Computed values

At the r2SCAN level, WS3 (tungsten trisulfide) (space group P4/ncc) (remark: doubtful: it includes the strain energy of another functional's geometry) shows a ΔHf of -0.39 eV/atom.
At the PBEsol level, the Ir-Rh-Ni-Al compound IrRhNiAl3 (space group P4mm) shows a ΔHf of -0.90 eV/atom.
At the revPBE level, corundum-type indium oxide shows a ΔHf of -1.39 eV/atom. When it is measured, the formation enthalpy is -925.92 kJ/mol (α, 298 K).
According to PBEsol, ordered Mg0.5Zn0.5WO4 (space group P2) (remark: doubtful: it includes the strain energy of another functional's geometry) has a ΔHf of -2.28 eV/atom.